First-principles data

At the BEEF-vdW level, Ta2W4Mo in R-3m (-0.8% uniaxial strain along [0001]) shows an average volume per atom of 16.6 Å3/atom.
At the DFT (LDA) level, alpha-nitrogen (N) (at 3 GPa) shows an average volume per atom of 13.9 Å3/atom.